At the TASK level, H interstitial near the interface between HfO2 and In-terminated InAs(001) (2.1 Å into the InAs from interface 1, the upper cation-terminated (001) face of InAs against HfO2, bonded to 1 As at charge +1, bonded to 1 In at charge -1) (remark: one site in one model; one charge is only metastable; the same calculation in HSE06 missed its lab check) shows an ε(+1/0) − E_VBM, InAs of 1.15 eV, an ε(+1/-1) − E_VBM, InAs of 0.88 eV and an ε(0/-1) − E_VBM, InAs of 0.60 eV.
At the TASK level, an As vacancy in the interfacial region between Al2O3 and the In-terminated InAs(001) substrate (2.0 Å into the InAs from interface 1, the upper cation-terminated (001) face of InAs against Al2O3, site bonded to 4 In) (remark: one site in one model; a nearby site is lower; a lower state of another sort isn't counted; includes a wider rearrangement of the stack; the defect moves or rebonds away from this site; not converged with the cell's size; the same calculation in HSE06 missed its lab check) shows an ε(+3/+1) − E_VBM, InAs of 0.09 eV.